formula & symmetry & case & method & separation of the aluminum–oxygen neighbours most extended by the load when sheared to 17.5% strain [angstrom] & separation of the aluminum–oxygen neighbours most extended by the load when sheared to 19.2% strain [angstrom] & separation of the aluminum–oxygen neighbours most extended by the load when sheared to 21% strain [angstrom] \\
\hline
Al2O3 & R-3c & corundum-type structure, in shear on (0001) along [2-1-10], other stresses relaxed & r2SCAN meta-GGA & 2.371 & 2.429 & 2.034 \\